DFT results

| Formula | Space group | System | Theory | Remark | Density of states within about 0.2 eV of the Fermi level [states/eV per atom] |
|---|---|---|---|---|---|
| Mg4RhNi | P4/mmm | (110) surface, 6.6 Å film | PBEsol | doubtful | 0.626 |
| monoclinic SnIn$_2$Ag$_8$(001) slab | C2/m, No. 12 | 12.7-Å-thick slab | MGGAC | - | 0.334 |